Simulation summary

DFT-PBEsol run on OH-terminated α-cristobalite SiO2(101) with 4.9 single Si-OH groups per nm², band of the O-H stretch of hydrogen-bonded OH bonded to Si (the higher in wavenumber of 2 such; one mode per cell) at the reacting site after the step O-Hf(C5H5)(NMe2)2* → O-HfH(C5H5)(NMe2)* + MeN=CH2 (earlier: HfCp(NMe2)3 binds at O-H and loses NMe2 as HNMe2), 1.6 nm² supercell (remark: not checked against measurements; the product may have lower forms; rough, from few k-points) finished: in-plane IR intensity per cell (x + y) = 920 km/mol